Computed values

Ti4PtLi (P4/mmm) | r²SCAN | DOS near E_F (about ±0.2 eV): 0.542 states/eV per atom
Y3GaInN5 (Imm2) | PET-OMat-S+D3(BJ) (machine-learned potential) (remark: without LO-TO splitting) | highest phonon wavenumber at q = 0 (without LO–TO splitting): 603 cm-1